Mo4B2SnGe (P-6m2) was studied in HSE06, where its N(E) within ~0.2 eV of E_F equals 0.371 states/eV per atom. Within LDA, TaV3CN3 (P4mm) (cell parameters taken from TaNb3CN3) is found to have a N(E) within ~0.2 eV of E_F of 0.824 states/eV per atom, a spin polarization around the Fermi energy of 8.01 % and a maximum atom-resolved spin moment of 1.231 μ_B. YCo3B2 (P6/mmm) was studied in LDA, where its N(E) within ~0.2 eV of E_F equals 0.540 states/eV per atom. ZnCuAl (Ama2) (cell parameters taken from AuCuAl) was studied in rev-vdW-DF2, where its N(E) within ~0.2 eV of E_F equals 0.236 states/eV per atom. Within HSE06, BeCuGe2As4 (I-42m) is found to have a N(E) within ~0.2 eV of E_F of 0.324 states/eV per atom. Co2SiGe2 (P-3m1) was studied in PBEsol, where its N(E) within ~0.2 eV of E_F equals 0.496 states/eV per atom. Within LDA, PtIr3 (Cmmm) is found to have a N(E) within ~0.2 eV of E_F of 1.173 states/eV per atom and an average electron speed at the Fermi level of 4.694 10⁵ m/s. Within PBEsol, MnMo4 (R-3m) (remark: not the ground state) is found to have a N(E) within ~0.2 eV of E_F of 1.110 states/eV per atom, a spin polarization around the Fermi energy of 36.06 %, a G_VRH of 110.9 GPa, a Young's modulus (Voigt–Reuss–Hill average) of 284.6 GPa, a C11 of 351.8 GPa and a C12 of 137.9 GPa. Y2AuZn (Pm) was studied in HSE06, where its N(E) within ~0.2 eV of E_F equals 0.465 states/eV per atom and its average electron speed at the Fermi level equals 3.834 10⁵ m/s. Y2PdAg (Fm-3m) was studied in PBEsol+SOC, where its N(E) within ~0.2 eV of E_F equals 0.727 states/eV per atom. Within PBEsol, LaPdNiZn (R3m) is found to have a N(E) within ~0.2 eV of E_F of 0.489 states/eV per atom and an average electron speed at the Fermi level of 4.399 10⁵ m/s. Within PBEsol, Ru7Rh (Cmm2) is found to have a N(E) within ~0.2 eV of E_F of 0.815 states/eV per atom. Within HISS, Cu2In2SnSb (P-4m2) is found to have a N(E) within ~0.2 eV of E_F of 0.315 states/eV per atom. Within LDA+SOC, RuMo5Al2 (P-4m2) is found to have a N(E) within ~0.2 eV of E_F of 0.597 states/eV per atom. Within r²SCAN, Na2PtO2 (P-3m1) (cell parameters taken from Na2NiO2) is found to have a N(E) within ~0.2 eV of E_F of 0.892 states/eV per atom. Ti3S4Te2 (P-3m1) was studied in N12, where its N(E) within ~0.2 eV of E_F equals 0.452 states/eV per atom. Ca2AgIn (P4/mmm) was studied in OFR2, where its N(E) within ~0.2 eV of E_F equals 0.626 states/eV per atom. Within r²SCAN, ZrGaAl2 (I4/mmm) (P = 15 GPa) is found to have a N(E) within ~0.2 eV of E_F of 0.273 states/eV per atom and an average electron speed at the Fermi level of 7.328 10⁵ m/s. Within LDA, Ni5Al3 (Cmmm) is found to have a N(E) within ~0.2 eV of E_F of 0.466 states/eV per atom. Within r²SCAN+D3(BJ)-ATM, Cu2Sb (Fm-3m) is found to have a N(E) within ~0.2 eV of E_F of 0.355 states/eV per atom and an average electron speed at the Fermi level of 9.491 10⁵ m/s. Within HSE06, AuMgCu2 (P4/mmm) (cell parameters taken from AuAgCu2) is found to have a N(E) within ~0.2 eV of E_F of 0.267 states/eV per atom and an average electron speed at the Fermi level of 11.19 10⁵ m/s. MnFeInGa (Pmmm) (-2% biaxial strain in the (010) plane) was studied in r²SCAN, where its N(E) within ~0.2 eV of E_F equals 0.365 states/eV per atom, its average electron speed at the Fermi level equals 6.520 10⁵ m/s, its spin polarization around the Fermi energy equals -7.53 %, its maximum atom-resolved spin moment equals 3.630 μ_B, its strain-induced change in total energy equals 8.782 meV atom⁻¹ and its average in-plane normal stress (+ tensile, − compressive) equals -4.694 GPa. BaZn3Ga (I4mm) was studied in HSE06, where its N(E) within ~0.2 eV of E_F equals 0.449 states/eV per atom. YZrIn (P63/mmc) was studied in HSE06, where its N(E) within ~0.2 eV of E_F equals 1.070 states/eV per atom.